Computed values

SevenNet-l3i5 (machine-learned potential) predicts that ordered Ba0.5Sr0.5LaF5 (space group I4/mmm, No. 139) (remark: doubtful: the cell and its end members may not have kept one structure) has an E_mix (ref. BaLaF5 and SrLaF5, both P4/mmm) of 3.856 meV/atom.